Formula	Space group	System	Method	Result
BaMgPH	P4/nmm	-	HSE06 hybrid DFT	cell volume per atom 22 A^3/atom
Ga4Al2AsSb5	C2	+0.5% biaxial strain in the (001) plane	HSE06 hybrid DFT	calculated Eg^dir 1.071 eV; harmonic mean of the directional hole effective masses 0.138 mₑ; strain energy per atom 0.420 meV/atom; mean in-plane stress (negative in compression) 0.553 GPa
Co2NiAl5	R-3m	pressurized to 3 GPa	PBEsol+DMFT	largest paramagnetic-state d-shell local moment at long times 0.613 μ_B; largest unscreened (instantaneous) d-shell local moment 1.512 μ_B; m*/m_band 1.968
Mo10Si6C	P-31m	-	PET-MAD-S 1.6 (machine-learned potential)	formation enthalpy -0.3 eV/atom
Fe2Rh5Pt	I4/mmm	-	r2SCAN meta-GGA	cell volume per atom 14 A^3/atom
HfVMo2N4	P3m1	-	PBEsol+DMFT	largest paramagnetic-state d-shell local moment at long times 0.498 μ_B; largest unscreened (instantaneous) d-shell local moment 1.793 μ_B; m*/m_band 1.449
Ta3Ti2W3	Immm	uniaxial strain ∥ [001]: -1.6%	DFT (PBEsol)	electronic DOS in a window of about ±0.2 eV centered on the Fermi energy 1.100 states/eV per atom; strain energy per atom 2.630 meV/atom; uniaxial normal stress (compression negative) -2.924 GPa
GdO2	P42/mnm	-	SevenNet-l3i5 (machine-learned potential)	cell volume per atom 16 A^3/atom